First-principles data

formula & case & theory & remark & result \\
\hline
w-Zn0.67Mg0.33O with 4.17% S on the anion sublattice & cell and ions relaxed to zero stress, one Zn32Mg16O46S2 SQS cell, single ferroelectric domain & HSE06 hybrid DFT & not checked against measurements & piezoelectric stress constant e33 1.31 C/m²; piezoelectric stress constant e31 -0.57 C/m²; piezoelectric stress constant e15 -0.41 C/m²; piezoelectric stress constant e31,f of a clamped thin film -1.22 C/m² \\
polar o-phase (Pca21) Hf0.25Zr0.75O2 containing uncompensated O vacancies at a site concentration of 1.56% & unstressed, one Zr24Hf8O63 special quasi-random structure, single-domain, long axis labelled 1, positive 3 along the polarization relative to the fluorite parent phase & DFT-LDA & not checked against measurements & piezoelectric stress constant e33 -1.91 C/m²; piezoelectric stress constant e31 -1.16 C/m²; piezoelectric stress constant e32 -1.61 C/m²; piezoelectric stress constant e15 -0.17 C/m²; piezoelectric stress constant e24 0.75 C/m² \\
polar orthorhombic (Pca21) HfO2 with Ni on 9.38% of the cation sites and compensating vacancies on 4.69% of the O sites & stress-free, one quasi-random Hf29Ni3O61 cell, single domain, axis 1 the long one and 3 along the polarization as counted from fluorite & r2SCAN+rVV10 & not checked against measurements & piezoelectric stress constant e33 -1.01 C/m²; piezoelectric stress constant e31 -0.50 C/m²; piezoelectric stress constant e32 -0.87 C/m²; piezoelectric stress constant e15 0.04 C/m²; piezoelectric stress constant e24 0.83 C/m² \\
polar orthorhombic (Pca21) ZrO2 with Zn on 9.38% of the cation sites and compensating vacancies on 4.69% of the O sites & stress-free, one quasi-random Zr29Zn3O61 cell, single domain, axis 1 the long one and 3 along the polarization as counted from fluorite & r2SCAN+rVV10 & not checked against measurements & piezoelectric stress constant e33 -0.97 C/m²; piezoelectric stress constant e31 -0.82 C/m²; piezoelectric stress constant e32 -1.36 C/m²; piezoelectric stress constant e15 -0.12 C/m²; piezoelectric stress constant e24 0.61 C/m² \\
ZnO in the B4 (wurtzite) structure & monodomain (0001) layer at a biaxial strain of -3% & DFT-LDA & not checked against measurements & piezoelectric stress constant e33 1.02 C/m²; piezoelectric stress constant e31 -0.89 C/m²; piezoelectric stress constant e15 -0.66 C/m²; piezoelectric stress constant e31,f of a clamped thin film -1.36 C/m² \\
wurtzite Al0.67Sc0.33N with Y on 16.7% of the cation sites & (0001) film at +3% biaxial strain, one quasi-random Al24Sc16Y8N48 cell, single domain & r2SCAN+rVV10 & not checked against measurements & piezoelectric stress constant e33 3.95 C/m²; piezoelectric stress constant e31 -0.74 C/m²; piezoelectric stress constant e15 -0.07 C/m²; piezoelectric stress constant e31,f of a clamped thin film -4.32 C/m² \\
Al-doped, O-deficient Pca2_1 HfO2 with Al on 6.25% of cation sites and O vacancies on 1.56% (charge-compensating) plus 3.12% (uncompensated) of the O sites & unstressed, one Hf30Al2O61 special quasi-random structure, single-domain, long axis labelled 1, positive 3 along the polarization relative to the fluorite parent phase & r2SCAN meta-GGA & not checked against measurements & piezoelectric stress constant e33 -1.06 C/m²; piezoelectric stress constant e31 -1.28 C/m²; piezoelectric stress constant e32 -1.05 C/m²; piezoelectric stress constant e15 -0.21 C/m²; piezoelectric stress constant e24 0.84 C/m² \\
Pca2₁ Hf0.5Zr0.5O2 with 6.25% Si on the cation sites & unstressed, one Hf15Zr15Si2O64 special quasi-random structure, single-domain, long axis labelled 1, positive 3 along the polarization relative to the fluorite parent phase & DFT (PBEsol) & not checked against measurements & piezoelectric stress constant e33 -1.71 C/m²; piezoelectric stress constant e31 -2.01 C/m²; piezoelectric stress constant e32 -1.59 C/m²; piezoelectric stress constant e15 -0.38 C/m²; piezoelectric stress constant e24 0.80 C/m² \\
polar orthorhombic (Pca21) Hf0.5Zr0.5O2 with Ca on 6.25% of the cation sites and compensating vacancies on 3.12% of the O sites & (111) film at +2% biaxial strain, one quasi-random Hf15Zr15Ca2O62 cell, single domain, axis 1 the long one and 3 along the polarization as counted from fluorite & DFT (PBEsol) & not checked against measurements & piezoelectric stress constant e33 -0.79 C/m²; piezoelectric stress constant e31 -1.15 C/m²; piezoelectric stress constant e32 -1.61 C/m²; piezoelectric stress constant e15 -0.08 C/m²; piezoelectric stress constant e24 0.84 C/m² \\
polar orthorhombic (Pca21) HfO2 with Gd on 6.25% of the cation sites and F on 3.12% of the anion sites & stress-free, one quasi-random Hf30Gd2O62F2 cell, single domain, axis 1 the long one and 3 along the polarization as counted from fluorite & r2SCAN meta-GGA & not checked against measurements & piezoelectric stress constant e33 -1.25 C/m²; piezoelectric stress constant e31 -1.80 C/m²; piezoelectric stress constant e32 -1.38 C/m²; piezoelectric stress constant e15 -0.29 C/m²; piezoelectric stress constant e24 0.64 C/m² \\
wurtzite Al0.67Sc0.33N with Si on 2.08% of the cation sites and C on 2.08% of the anion sites & stress-free, one quasi-random Al31Sc16SiCN47 cell, single domain & r2SCAN+rVV10 & not checked against measurements & piezoelectric stress constant e33 2.55 C/m²; piezoelectric stress constant e31 -0.77 C/m²; piezoelectric stress constant e15 -0.24 C/m²; piezoelectric stress constant e31,f of a clamped thin film -2.40 C/m² \\
Pca2₁ Hf0.5Zr0.5O2 with 6.25% Ce on the cation sites & (001) thin film under 0% epitaxial strain, equal biaxial, one Hf15Zr15Ce2O64 SQS supercell, single-domain, Cartesian 1 along the longest lattice vector of the polar cell, 3 along +P with fluorite as the zero of polarization & DFT-LDA & not checked against measurements & piezoelectric stress constant e33 -1.70 C/m²; piezoelectric stress constant e31 -1.17 C/m²; piezoelectric stress constant e32 -1.53 C/m²; piezoelectric stress constant e15 -0.12 C/m²; piezoelectric stress constant e24 0.75 C/m² \\
wz-AlN:Ca,Ti with 8.33% Ca and 8.33% Ti as percentages of all cation sites & (0001) film, 0% epitaxial strain, one Al40Ca4Ti4N48 SQS supercell, single-domain state & DFT-LDA & not checked against measurements & piezoelectric stress constant e33 1.87 C/m²; piezoelectric stress constant e31 -0.62 C/m²; piezoelectric stress constant e15 -0.36 C/m²; piezoelectric stress constant e31,f of a clamped thin film -1.44 C/m² \\
lanthanum-doped wurtzite Al0.67Sc0.33N (16.7% of cation sites) & (0001) film, +1% epitaxial strain, one Al24Sc16La8N48 SQS supercell, single-domain state & r2SCAN meta-GGA & not checked against measurements & piezoelectric stress constant e33 2.20 C/m²; piezoelectric stress constant e31 -0.65 C/m²; piezoelectric stress constant e15 -0.40 C/m²; piezoelectric stress constant e31,f of a clamped thin film -1.95 C/m² \\
polar Pca2₁ Hf0.5Zr0.5O2 with cation-site fractions of 6.25% Y and 6.25% Ta & (001) thin film under +2% epitaxial strain, equal biaxial, one Hf14Zr14Y2Ta2O64 SQS supercell, single-domain, Cartesian 1 along the longest lattice vector of the polar cell, 3 along +P with fluorite as the zero of polarization & r2SCAN meta-GGA & not checked against measurements & piezoelectric stress constant e33 -2.36 C/m²; piezoelectric stress constant e31 -4.17 C/m²; piezoelectric stress constant e32 -2.36 C/m²; piezoelectric stress constant e15 -0.77 C/m²; piezoelectric stress constant e24 0.37 C/m² \\
polar orthorhombic (Pca21) ZrO2 with Gd on 3.12% of the cation sites and Ta on 3.12% of the cation sites & stress-free, one quasi-random Zr30GdTaO64 cell, single domain, axis 1 the long one and 3 along the polarization as counted from fluorite & DFT (PBEsol) & not checked against measurements & piezoelectric stress constant e33 -1.61 C/m²; piezoelectric stress constant e31 -1.68 C/m²; piezoelectric stress constant e32 -1.80 C/m²; piezoelectric stress constant e15 -0.26 C/m²; piezoelectric stress constant e24 0.80 C/m² \\
wurtzite Ga0.75Sc0.25N with Gd on 8.33% of the cation sites & stress-free, one quasi-random Ga32Sc12Gd4N48 cell, single domain & r2SCAN meta-GGA & not checked against measurements & piezoelectric stress constant e33 1.77 C/m²; piezoelectric stress constant e31 -0.52 C/m²; piezoelectric stress constant e15 -0.27 C/m²; piezoelectric stress constant e31,f of a clamped thin film -1.42 C/m² \\
indium-doped wurtzite GaN (33.3% of cation sites) & (0001) film, -3% epitaxial strain, one Ga32In16N48 SQS supercell, single-domain state & r2SCAN meta-GGA & not checked against measurements & piezoelectric stress constant e33 0.54 C/m²; piezoelectric stress constant e31 -0.76 C/m²; piezoelectric stress constant e15 -0.51 C/m²; piezoelectric stress constant e31,f of a clamped thin film -0.91 C/m² \\
zinc-doped wurtzite BeO (16.7% of cation sites) & cell and ions relaxed to zero stress, one Be40Zn8O48 SQS cell, single ferroelectric domain & r2SCAN meta-GGA & not checked against measurements & piezoelectric stress constant e33 0.44 C/m²; piezoelectric stress constant e31 -0.26 C/m²; piezoelectric stress constant e15 -0.12 C/m²; piezoelectric stress constant e31,f of a clamped thin film -0.38 C/m² \\
polar orthorhombic (Pca21) Hf0.5Zr0.5O2 with Si on 6.25% of the cation sites & (001) film at -3% biaxial strain, one quasi-random Hf15Zr15Si2O64 cell, single domain, axis 1 the long one and 3 along the polarization as counted from fluorite & DFT (PBEsol) & not checked against measurements; functionals disagree widely & piezoelectric stress constant e33 0.00 C/m² \\
polar orthorhombic (Pca21) HfO2 with Lu on 12.5% of the cation sites and compensating vacancies on 3.12% of the O sites & unstressed, one Hf28Lu4O62 special quasi-random structure, single-domain, long axis labelled 1, positive 3 along the polarization relative to the fluorite parent phase & r2SCAN meta-GGA & not checked against measurements & piezoelectric stress constant e33 -0.60 C/m²; piezoelectric stress constant e31 -0.52 C/m²; piezoelectric stress constant e32 -1.01 C/m²; piezoelectric stress constant e15 0.10 C/m²; piezoelectric stress constant e24 0.64 C/m² \\
wz-GaN:Ca,Hf with 4.17% Ca and 4.17% Hf as percentages of all cation sites & cell and ions relaxed to zero stress, one Ga44Ca2Hf2N48 SQS cell, single ferroelectric domain & HSE06 hybrid DFT & not checked against measurements & piezoelectric stress constant e33 0.97 C/m²; piezoelectric stress constant e31 -0.44 C/m²; piezoelectric stress constant e15 -0.29 C/m²; piezoelectric stress constant e31,f of a clamped thin film -0.73 C/m² \\
wurtzite Al0.75Sc0.25N with Be on 18.8% of the cation sites and compensating vacancies on 6.25% of the N sites & stress-free, one quasi-random Al27Sc12Be9N45 cell, single domain & r2SCAN+rVV10 & not checked against measurements & piezoelectric stress constant e33 2.55 C/m²; piezoelectric stress constant e31 -0.62 C/m²; piezoelectric stress constant e15 -0.11 C/m²; piezoelectric stress constant e31,f of a clamped thin film -2.34 C/m² \\
wurtzite GaN with Zn on 4.17% of the cation sites and O on 4.17% of the anion sites & stress-free, one quasi-random Ga46Zn2N46O2 cell, single domain & r2SCAN+rVV10 & not checked against measurements & piezoelectric stress constant e33 0.81 C/m²; piezoelectric stress constant e31 -0.44 C/m²; piezoelectric stress constant e15 -0.31 C/m²; piezoelectric stress constant e31,f of a clamped thin film -0.64 C/m² \\